{"formula": "CrTi2Si2", "sg": "P4/mbm", "xc": "r²SCAN", "absorption cross section per unit volume of a small sphere in water from 400 to 700 nm [μm²/μm³]": 12, "absorption cross section per unit volume of a small sphere in water from 700 to 1350 nm [μm²/μm³]": 4.4}
{"formula": "Al2AgSc2", "sg": "C2/m", "xc": "r²SCAN", "Sc 3d partial density of states at the Fermi level per eV per Sc atom": 1.04, "Ag 4d partial density of states at the Fermi level per eV per Ag atom": 0.071, "Al 3p partial density of states at the Fermi level per eV per Al atom": 0.26}
{"formula": "Pt2RuNi", "sg": "Pmmm", "xc": "r²SCAN", "density of states at the Fermi energy including spin-orbit interaction [per eV per atom]": 1.12, "cohesive energy Ec including the spin-orbit interaction [eV atom⁻¹]": 5.25}
{"formula": "AmLaBr4", "sg": "C2/c", "xc": "r2SCAN+rVV10", "first-neighbor distance r(Am–Br) [Å]": 3.09, "first-neighbor distance r(La–Br) [Å]": 3.09}
{"formula": "SnRhNiLaAs", "sg": "P4/nmm", "xc": "r²SCAN", "electric field gradient (EFG) Vzz at arsenic nuclei [×10²¹ V/m²]": 0.81, "asymmetry parameter of the electric field gradient at As": 0.00, "absolute value of the nuclear quadrupole coupling constant of arsenic [MHz]": 6.13, "highest nuclear quadrupole resonance frequency of arsenic [MHz]": 3.06}
{"formula": "C14H6CaCuN2O8", "sg": "P21/c", "xc": "r2SCAN+rVV10", "electron density-of-states effective mass [m_0]": 11, "CB effective density of states at 300 K [per cm³]": 9.3e+20, "energy separation to the next conduction band of the same spin [eV]": 0.00, "separation between Ec↑ and Ec↓ [eV]": 0.29, "hole effective mass [m_0]": 21, "hole density-of-states effective mass [m_0]": 11}
{"formula": "Ga3Mn5", "sg": "Cmmm", "xc": "r²SCAN", "shear elastic modulus [GPa]": 54.8, "E [GPa]": 133, "Poisson's ratio σ": 0.21, "mass density [g/cc]": 7.10, "bulk modulus of elasticity [GPa]": 77.3, "universal elastic anisotropy (AU)": 1.9}
{"formula": "Sn2CuSc6", "sg": "P-62m", "xc": "r²SCAN", "bare plasma frequency ωpl [eV]": 2.89, "rms band velocity at the Fermi level [×10⁵ m/s]": 3.35, "λ × ρ0 [×10⁻¹⁶ Ω m²]": 20.9, "min. plasma freq. [eV]": 1.44, "highest plasma frequency ωp in any direction [eV]": 4.57, "resistivity × MFP along the best axis [×10⁻¹⁶ Ω m²]": 8.68}